First-principles data

a shorted capacitor of wurtzite GaN (0001) between Zr-ended ZrN(111) electrodes, 8 cation planes thick, rock-salt ZrN strained to fit the film, abrupt single-domain model, at the interface that the polarization points toward by r2SCAN+rVV10 (remark: not checked against measurements; the film reconstructed here) → areal density of N(film)–Zr(electrode) contacts 34.2 per nm², closest N(film)···Zr(electrode) contact 2.40 Å, mean separation of film N and electrode Zr atoms in contact across the interface 2.40 Å, areal density of Ga(film)–Zr(electrode) contacts 34.2 per nm², closest Ga(film)···Zr(electrode) contact 3.13 Å, mean separation of film Ga and electrode Zr atoms in contact across the interface 3.13 Å
a shorted capacitor of wurtzite GaN (0001) between Zr-ended ZrB2(0001) electrodes, 8 cation planes thick, AlB2-type ZrB2 strained to fit the film, abrupt single-domain model, at the interface that the polarization points away from by r2SCAN+rVV10 (remark: not checked against measurements) → areal density of N(film)–Zr(electrode) contacts 34.2 per nm², closest N(film)···Zr(electrode) contact 2.53 Å, mean separation of film N and electrode Zr atoms in contact across the interface 2.53 Å, areal density of Ga(film)–Zr(electrode) contacts 34.2 per nm², closest Ga(film)···Zr(electrode) contact 3.10 Å, mean separation of film Ga and electrode Zr atoms in contact across the interface 3.10 Å